Calculated properties

1. V_O–2H complex near the o-Hf₀.₅Zr₀.₅O₂(100)/a-SiO₂ interface, at a depth of 0.6 Å in amorphous SiO₂ from interface 1: r²SCAN (remark: one site in one model; a metastable level in HSE06; the same calculation in HSE06 missed its lab check) ε(+2/+1) − E_VBM (orthorhombic Hf₀.₅Zr₀.₅O₂) 3.95 eV, ε(+1/0) − E_VBM (orthorhombic Hf₀.₅Zr₀.₅O₂) 2.26 eV